DFT results

formula & space group & theory & bulk modulus B0 [GPa] \\
\hline
orthorhombic AlSc5N6 & Cmmm & DFT-PBEsol & 215 \\
HfZrSnC & P63mc & MACE-MPA-0 (machine-learned potential) & 164 \\
orthorhombic AlPd2Pt & Fmmm & DFT-PBEsol & 204 \\
Mo5Pt & Cmmm & PET-MAD-S 1.6 (machine-learned potential) & 212 \\